Computed values

Task: estimate the r²SCAN result for MnAlP (Pnma).
Answer: absolute value of eQV_zz/h at the aluminum nucleus 3.20 MHz, highest ν$_{NQR}$(Al) 0.862 MHz, electric field gradient V$_{zz}$ at P -4.12 ×10²¹ V/m² and EFG asymmetry (P) 0.92

Task: estimate the r²SCAN result for InLa$_2$Ge$_2$ (#127).
Answer: interband imaginary permittivity ε″ at 3 eV 15 and interband imaginary permittivity ε″ at 5 eV 7.1

Task: estimate the r²SCAN+rVV10 result for CdCaCs$_2$I$_6$ (#164).
Answer: ⟨q$_{Bader}$⟩(Cs) 0.86 e, ⟨q$_{Bader}$⟩(Ca) 1.49 e, ⟨q$_{Bader}$⟩(Cd) 0.87 e and ⟨q$_{Bader}$⟩(I) -0.68 e

Task: estimate the r²SCAN result for Ga$_2$MoO$_{10}$Se$_2$ (#62).
Answer: effective hole mass parallel to b 3.4 m_e, c-axis hole mass m$_h$,c 4.8 m_e and m$_h$* (∥ a) 12 m_e

Q: What does r²SCAN+rVV10 give for C24H26N4O14Zn (P-1)?
A: The ⟨q$_{Bader}$⟩(N) is -0.20 e, the ⟨q$_{Bader}$⟩(H) is 0.28 e, the ⟨q$_{Bader}$⟩(Zn) is 1.44 e, the ⟨q$_{Bader}$⟩(C) is 0.23 e and the ⟨q$_{Bader}$⟩(O) is -0.96 e.

Q: What does r²SCAN give for Y2CuAu3Ge4 (P-4m2)?
A: The spectral reflectance R(λ) at 450 nm is 53 %, the spectral reflectance R(λ) at 550 nm is 55 %, the spectral reflectance R(λ) at 633 nm is 56 % and the spectral reflectance R(λ) at 650 nm is 55 %.

Task: estimate the r²SCAN result for Sn$_2$In$_3$Mg (#65).
Answer: volume-normalised absorption cross-section of a small spherical particle in water over 400–700 nm 4.5 μm²/μm³ and volume-normalised absorption cross-section of a small spherical particle in water over 700–1350 nm 1.2 μm²/μm³

Q: What does r²SCAN+rVV10 give for ThBaBr$_6$ (#51)?
A: The minimum thorium–bromine bond distance d$_{min}$ is 3.03 angstrom and the minimum barium–bromine bond distance d$_{min}$ is 3.26 angstrom.

Task: estimate the r²SCAN result for SnCdCaO$_4$ (#74).
Answer: mean atomic volume 14.4 A^3/atom

Task: estimate the r²SCAN+rVV10 result for BiAuBa$_2$ (#225).
Answer: bulk modulus K 35 GPa

Q: What does r²SCAN give for K5IrO6 (C2/m)?
A: The mean atomic volume is 16.6 A^3/atom.

Q: What does r²SCAN+rVV10 give for ThNa$_2$Br$_6$ (#58)?
A: The ⟨q$_{Bader}$⟩(Na) is 0.88 e, the ⟨q$_{Bader}$⟩(Th) is 2.47 e and the ⟨q$_{Bader}$⟩(Br) is -0.70 e.

Task: estimate the r²SCAN result for Ba$_2$YC$_2$O$_6$F$_3$ (#60).
Answer: Pugh ratio (K/G) 2.59, longitudinal elastic wave velocity (v$_l$) 4.97 km s⁻¹, transverse elastic wave velocity v$_t$ 2.51 km s⁻¹, mean acoustic wave velocity 2.81 km s⁻¹, Debye temp. 348 K and minimum phonon thermal conductivity 0.96 W m-1 K-1

Q: What does r²SCAN+rVV10 give for Bi$_4$U$_3$ (#220)?
A: The plasma frequency is 1.39 eV, the root mean square (RMS) electron velocity on the Fermi surface is 1.71 ×10⁵ m/s and the resistivity–mean free path product (ρλ) is 48.8 ×10⁻¹⁶ Ω m².

Task: estimate the r²SCAN result for RuFeV$_2$Sb$_2$ (#6).
Answer: V 3d contribution to N(E$_F$) in states per eV per V atom 0.12, Fe 3d contribution to N(E$_F$) in states per eV per Fe atom 0.12, Ru 4d contribution to N(E$_F$) in states per eV per Ru atom 0.019, Sb 5s contribution to N(E$_F$) in states per eV per Sb atom 0.001 and Sb 5p contribution to N(E$_F$) in states per eV per Sb atom 0.012

Q: What does r²SCAN give for HgPbF$_6$ (#148)?
A: The electron mass m* in the basal (ab) plane is 0.55 m_e and the electron effective mass along [001] is 0.48 m_e.